Calculated properties

| Compound | Space group | Case | Method | Remark | ¹³C Fermi contact term a [MHz] | Dipolar part of the ¹³C hyperfine interaction, (A∥ − A_iso)/2 [MHz] | N↑ − N↓ in the atom's Voronoi cell [electrons] |
|---|---|---|---|---|---|---|---|
| 4H-silicon carbide | P63mc | substitutional B on the C site, 4H polytype, charge +1, spin 1, on the quasi-cubic site of C, about Cs symmetry, nucleus: C with 4 Si at 1.88 to 1.90 Å, 3.09 Å from the atom with the most spin, mean of 4 alike | DD-PBE0 on HSE06 geometries | the ground state is unsure | 4.23 | 3.38 | 0.073 |